DFT results

## KTlTe2 (space group I4/mcm), arsenic-for-tellurium substitution (As_Te), site fraction 1/16
GGA-PBEsol results
total magnetization of the cell: 1 μB
maximum local spin moment: 0.385 μB

## Ba4CoTaO8 (space group Cmmm), potassium-for-barium substitution (K_Ba) (site 2 of 2), site fraction 1/12
GGA-PBEsol results
total magnetization of the cell: 1 μB
maximum local spin moment: 0.224 μB

## CuWO3F2 (space group P21/m), Ag substituting for Cu, 1 in 4
r²SCAN+rVV10 results
total magnetization of the cell: 4 μB
maximum local spin moment: 0.775 μB

## CuSnBiSe3 (space group P21/m), neutral Cu-on-Sn antisite, 24-atom cell
r²SCAN results
total magnetization of the cell: 1 μB
maximum local spin moment: 0.231 μB

## Mn2Cr3AlS8 (space group R-3m), neutral antisite aluminum on the manganese sublattice (Al_Mn), 28-atom simulation cell
Hartree-Fock results
remark: doubtful: the moment doesn't fit the electron count, so bands are partly filled on this k-mesh
total magnetization of the cell: 3.75 μB
maximum local spin moment: 4.690 μB

## GaBNP, Zn substituting for Ga in a sheet, 1 in 8
HSE results
remark: doubtful
total magnetization of the cell: 1 μB

## Sr3YRhO6 (space group R-3c), gadolinium-for-yttrium substitution (Gd_Y), site fraction 1/4
optB86b-vdW+U results
total magnetization of the cell: 7 μB
maximum local spin moment: 6.844 μB

## AlB2N3 (space group Pm), neutral Al vacancy (site 1 of 2), 48-atom cell
MGGAC results
total magnetization of the cell: 2.994 μB
maximum local spin moment: 0.615 μB

## chalcopyrite CuBS2, bismuth-for-copper substitution (Bi_Cu), site fraction 1/8
r²SCAN+rVV10 results
remark: doubtful: the moment doesn't fit the electron count, so bands are partly filled on this k-mesh
total magnetization of the cell: 0.593 μB
maximum local spin moment: 0.101 μB

## β-GaN, copper-for-gallium substitution (Cu_Ga), site fraction 1/16
TASK results
total magnetization of the cell: 2 μB
maximum local spin moment: 0.716 μB

## BaCuCrTe3 (space group P21/m), neutral Te vacancy (next to 1 Cr and 3 Cu), 24-atom cell
BEEF-vdW results
total magnetization of the cell: 12 μB
maximum local spin moment: 3.291 μB

## TiMn2S6, neutral Mn vacancy in a sheet, 27-atom cell
HSE results
total magnetization of the cell: 15 μB
maximum local spin moment: 3.451 μB

## InGa3P3As (space group Amm2), neutral missing arsenic atom (v_As), 32-atom simulation cell
TASK results
total magnetization of the cell: 1 μB
maximum local spin moment: 0.172 μB

## ordered Ga0.5Al0.5As (space group P3m1), neutral missing gallium atom (v_Ga) (site 1 of 3), 48-atom simulation cell
r²SCAN+D3(BJ)-ATM results
remark: doubtful: the moment doesn't fit the electron count, so bands are partly filled on this k-mesh
total magnetization of the cell: 1.11 μB
maximum local spin moment: 0.259 μB

## stannite Cu2ZnSiTe4 (space group I-42m), molybdenum-for-zinc substitution (Mo_Zn), site fraction 1/4
r²SCAN results
remark: doubtful: the moment doesn't fit the electron count, so bands are partly filled on this k-mesh
total magnetization of the cell: 1.852 μB
maximum local spin moment: 1.343 μB

## Mg3Zn5S5Te3 (space group P3m1), Sb substituting for Zn (site 5 of 5), 1 in 15
GGA-PBEsol results
total magnetization of the cell: 0.948 μB
maximum local spin moment: 0.318 μB

## Ca2CdI6 (space group P-31m), neutral missing calcium atom (v_Ca), 27-atom simulation cell
r²SCAN+D3(BJ)-ATM results
total magnetization of the cell: 2 μB
maximum local spin moment: 0.381 μB

## Co3CuAu5In6 (space group P31m), dopant pair: middle
HISS results
remark: doubtful
total magnetization of the cell: 12.11 μB

## MgZn2O3 (space group P21/m), Li substituting for Zn (site 2 of 2), 1 in 8
LDA results
remark: doubtful: the moment doesn't fit the electron count, so bands are partly filled on this k-mesh
total magnetization of the cell: 0.607 μB
maximum local spin moment: 0.070 μB

## RaCa2Sb2 (space group P-3m1), tin-for-antimony substitution (Sn_Sb), site fraction 1/12
TASK results
total magnetization of the cell: 1 μB
maximum local spin moment: 0.299 μB

## NaAg2SbBr6 (space group R3), neutral silver self-interstitial (Ag_i), 30-atom simulation cell
r²SCAN results
total magnetization of the cell: 1 μB
maximum local spin moment: 0.243 μB

## ordered In0.375Ga0.625N (space group Pm), neutral nitrogen self-interstitial (N_i), 32-atom simulation cell
LDA results
total magnetization of the cell: 0.999 μB
maximum local spin moment: 0.408 μB

## Cd2ZnSSe2 (space group Pm), neutral missing cadmium atom (v_Cd) (site 1 of 4), 48-atom simulation cell
optB88-vdW results
remark: doubtful
total magnetization of the cell: 0.482 μB
maximum local spin moment: 0.054 μB

## α-cristobalite GeO2 (space group P41212), Ga substituting for Ge, 1 in 8
r²SCAN results
total magnetization of the cell: 1 μB
maximum local spin moment: 0.185 μB